| Crystal | System | Method | Remark | Result |
|---|---|---|---|---|
| vacuum-separated HfO₂ (101) slab containing 5 cation planes and constructed from the tetragonal structure (space group P42/nmc) | indexed on a 3.6 × 3.6 × 5.2 Å cell, with 6 H2O taken up on each face per 45 Å² cell | r2SCAN+rVV10 | this method missed its lab check; the bare film is only metastable | adsorption energy per H₂O relative to the bare film (negative if favorable) -1.125 eV |
| a free-standing (001) film of 3 cation layers cut from polar orthorhombic (Pca21) ZrO2 | polar axis c, with 1 × (OH⁻ added on the positive face and H⁺ added on the negative face) per 27 Å² cell | one-shot HSE06 on r2SCAN+rVV10 orbitals and geometries | not checked against measurements; the bare film is only metastable | adsorption energy ΔE_ads of H₂O on the bare slab, normalized per pair of surface charges added (negative if stabilizing) -3.021 eV |